Computed values

We ran ωB97X-D3(BJ) on gaseous GeH2(NH2)2 and found that its dipole moment is 0.62 D.
We ran ωB97X-D3(BJ) on gaseous Mo((CH3)3CN)2(SiClF2)Cl and found that its dipole moment is 5.05 D.
When gaseous Ru(OC6H5)(acac)(CO)2 (acac: acetylacetonate) is calculated with ωB97X-D3(BJ), the dipole moment is 3.91 D.
We ran ωB97X-D3(BJ) on gaseous SiH2(N(CH3)2)(OCH2CH3) and found that its dipole moment is 2.01 D.
We ran rev-vdW-DF2 on gaseous Pb(C15H27Si)2 (C15H27Si has SMILES Cc1c(C)c([Si](C)(C)C(C)(C)C)[c-](C)c1C) (derived from the crystal (space group P21/c, 2 formula units per primitive cell), ordered approximation to a disordered crystal) and found that its dipole moment is 0.15 D and its d_avg(Pb–C) is 2.772 Å.
When gaseous Al(C4H11N)(StBu)3 (C4H11N has SMILES CCN(C)C) (from the crystal with space group Pbca, 8 formula units per primitive cell) is calculated with rev-vdW-DF2, the dipole moment is 3.26 D, the d_avg(Al–S) is 2.249 Å and the d_avg(Al–N) is 2.079 Å.
We ran rev-vdW-DF2 on gaseous Er2(C2H12B2N)6 (C2H12B2N has SMILES [BH3-][N+]([BH3-])(C)C) (from the crystal with space group Pna21, 4 formula units per primitive cell, an ordered model of a disordered crystal) and found that its dipole moment is 0.00 D and its d_avg(Er–B) is 2.700 Å.
When gaseous Ti(N(CH3)2)2(SiCl3)Cl is calculated with ωB97X-D3(BJ), the dipole moment is 5.24 D.
When gaseous Rh(CH3S)(chd) (chd: 1,3-cyclohexadiene) is calculated with ωB97X-D3(BJ), the dipole moment is 3.55 D.
When gaseous RhHClF(CO)2 is calculated with ωB97X-D3(BJ), the dipole moment is 6.15 D.
When gaseous Co(phen)(acac)2 (from the crystal with space group Pbcn, 4 formula units per primitive cell) is calculated with rev-vdW-DF2, the dipole moment is 3.82 D, the d_avg(Co–O) is 2.024 Å and the d_avg(Co–N) is 2.081 Å.
When gaseous triplet Ru(SiH2Cl)Cl3(CO)2 is calculated with ωB97X-V (remark: a species has a lower, rearranged form; a species is a high-lying triplet, not what would really form), the dipole moment is 2.93 D.